Simulation summary

GGA-PBEsol predicts that TaWMo2Si8 (space group Pmmm) has a density of states within about 0.4 eV of the Fermi energy of 0.218 states/eV per atom, a shear modulus (VRH average) of 170.2 GPa, a VRH Young's modulus of 404.2 GPa and a Poisson's ratio (Hill) of 0.187.